Q: What does RPBE give for a single In atom adsorbed at an A-type, square-microfaceted step of Pd(111) (remark: the same calculation in r2SCAN+rVV10 missed its lab check on barriers; the slab's magnetism may be an artefact)?
A: The hopping activation energy on the upper side of the step, on the terrace is 0.076 eV, the E_d for hopping along the lower side of the step edge is 0.268 eV, the E_hop for descent over the step (from the upper edge) is 0.281 eV, the ΔE_ES for the hopping mechanism, E_TS(descent) − E_TS(terrace) is 0.276 eV, the step-down diffusion barrier via atomic exchange, relative to the upper-edge site is 0.435 eV and the Ehrlich–Schwöbel barrier via atomic exchange (saddle-point energy at the step minus that on the terrace) is 0.430 eV.

Q: What does RPBE give for a single Al adatom at a B step (with a triangular microfacet) of Re(0001) (remark: the same calculation in r2SCAN+rVV10 missed its lab check on barriers)?
A: The hopping activation energy on the upper side of the step, on the terrace is 0.217 eV, the E_d for hopping along the lower side of the step edge is 0.321 eV, the E_hop for descent over the step (from the upper edge) is 0.416 eV, the ΔE_ES for the hopping mechanism, E_TS(descent) − E_TS(terrace) is 0.317 eV, the step-down diffusion barrier via atomic exchange, relative to the upper-edge site is 0.896 eV and the Ehrlich–Schwöbel barrier via atomic exchange (saddle-point energy at the step minus that on the terrace) is 0.797 eV.